Calculated properties

## reaction HF + Ge(OH)3(SnH3) → GeF(OH)3 + SnH4 in aqueous solution, undissociated molecules at 1 mol/L in pure water, no explicit solvent
r²SCAN-D4/SMD//B3LYP-D4 results
remark: checked against only a few measurements; the continuum hydrates HF too weakly
change in Gibbs energy on reaction at 25 °C: -21.0 kJ/mol